DFT results

Na3CaYSe4 in P-43m | GGA-PBEsol | mean electronic relative permittivity: 4.385 | long-wavelength refractive index (mean over directions): 2.094 | birefringence (extraordinary less ordinary index): 0.000